- Y4Ru3Cu (P4/mmm, no. 123): r²SCAN DOS at E_F 0.42 per eV per atom
- Y3RhPt2In2Sn (Amm2, no. 38): r²SCAN DOS at E_F 0.66 per eV per atom
- YScHf2As4 (P2/m, no. 10): r²SCAN DOS at E_F 0.40 per eV per atom
- La3Ga4Cl (I4/mcm): r²SCAN DOS at E_F 0.30 per eV per atom
- AuTi5N4 (R-3m, no. 166): r²SCAN DOS at E_F 0.61 per eV per atom
- Mn2Ga (Pnma): r²SCAN DOS at E_F 0.58 per eV per atom
- Y3Mg3IrPd2 (P-62m): r²SCAN DOS at E_F 0.60 per eV per atom
- LaMn2Si2 (I4/mmm, no. 139): r²SCAN DOS at E_F 0.58 per eV per atom
- Hf3Pd3Al2 (P63/mcm, no. 193): r²SCAN DOS at E_F 0.50 per eV per atom
- La3CS2 (C2/c): r²SCAN DOS at E_F 0.32 per eV per atom
- Sc5ZrN6 (C2/m): r²SCAN DOS at E_F 0.13 per eV per atom
- ZrIn2Al (I-4m2, no. 119): r²SCAN DOS at E_F 0.33 per eV per atom
- Ba2MnTaS6 (Fm-3m, no. 225): r²SCAN DOS at E_F 0.35 per eV per atom
- CoBi3 (P21/c, no. 14): r2SCAN+rVV10 DOS at E_F 0.45 per eV per atom
- Cu13CrGe3S16 (P-43n): r²SCAN DOS at E_F 0.30 per eV per atom
- MgNiP (P-62m, no. 189): r²SCAN DOS at E_F 0.47 per eV per atom